Computed values

HSE run on tetragonal hafnium germanide (Hf3Ge2) (P4/mbm), biaxially strained by -1.2% in the (001) plane finished: density of electronic states g(E) within roughly 0.2 eV on either side of the Fermi level = 0.460 states/eV per atom, energy relative to the unstrained structure = 5.355 meV/atom, mean in-plane stress σ_∥ (positive = tensile) = -3.827 GPa
r²SCAN run on tetragonal Ir3Al intermetallic (I4/mcm), biaxially strained by +1% in the (001) plane finished: density of electronic states g(E) within roughly 0.2 eV on either side of the Fermi level = 0.725 states/eV per atom, energy relative to the unstrained structure = 4.096 meV/atom, mean in-plane stress σ_∥ (positive = tensile) = 4.263 GPa
r2SCAN+rVV10 run on hexagonal LaPd intermetallic (P63/mmc) finished: density of electronic states g(E) within roughly 0.2 eV on either side of the Fermi level = 0.664 states/eV per atom, avg. Fermi velocity v_F = 4.605 10⁵ m/s
r²SCAN run on orthorhombic cesium gold hydride (Cs4AuH3) (Fmmm), Fmm2 site ordering (remark: doubtful) finished: hole eff. mass (directional harmonic avg.) = 0.903 m_e
SCAN run on HfTi2PdNi3P4 (Pm), -1% biaxial strain in the (001) plane finished: density of electronic states g(E) within roughly 0.4 eV on either side of the Fermi level = 0.328 states/eV per atom
vdW-DF-C09 run on tetragonal LaPdAuSn2 intermetallic (P4/nmm), +0.75% axial strain in the [110] direction finished: density of electronic states g(E) within roughly 0.2 eV on either side of the Fermi level = 0.407 states/eV per atom, energy relative to the unstrained structure = 0.306 meV/atom, uniaxial stress σ (positive in tension) = 0.531 GPa
r²SCAN run on orthorhombic GaAg2SbSe4 (Cmme), at the lattice parameters of Ag2InSbSe4 finished: average nearest-neighbor distance = 2.722 angstrom, mean bond length between the Ga site and its 6 nearest neighbours = 2.754 angstrom
DFT-LDA run on hexagonal magnesium zirconium carbide (MgZr3C2) (P63/mmc) finished: density of electronic states g(E) within roughly 0.4 eV on either side of the Fermi level = 0.573 states/eV per atom
r²SCAN run on orthorhombic cesium lead bromide finished: theoretical minimum direct band gap = 3.393 eV
DD-r2SCANH run on trigonal SnMg4SiO8 (P3m1) finished: theoretical electronic band gap = 6.56 eV
GGA-PBEsol run on RbTe (Pbam), +2.4% uniaxial strain along [100], other dimensions held finished: minimum optical phonon frequency ω_min at the Γ point (imaginary modes negative) = 18.50 cm^-1
r²SCAN run on orthorhombic silver cadmium gallium oxide (AgCd2GaO4) (Fmm2) finished: a-axis lattice constant = 7.345 angstrom, unit-cell edge length b = 7.345 angstrom, lattice parameter c = 8.874 angstrom, calculated density = 6.471 g/cm3, average nearest-neighbor distance = 2.007 angstrom
rVV10 run on UAs (Pm-3m) finished: compression modulus = 93 GPa [experiment: bulk modulus 121.6 GPa (8-coordinate, high-pressure phase)]
MS1 run on trigonal titanium tantalum aluminum nitride (Ti3TaAl2N2) (P-3m1), -1.5% axial strain in the [11-20] direction finished: density of electronic states g(E) within roughly 0.4 eV on either side of the Fermi level = 0.355 states/eV per atom
MN15 run on trigonal titanium tin oxide (TiSn2O6) (P312) (remark: doubtful: it includes the strain energy of another functional's geometry) finished: configurational energy relative to the ordered P-31m structure containing 67% unlike pairs = -53.87 meV/atom
r²SCAN run on rhombohedral gadolinium lithium sulfide (GdLiS2) (R-3m), at the lattice parameters of GdInS2 finished: highest spin moment of any atom = 6.771 μ_B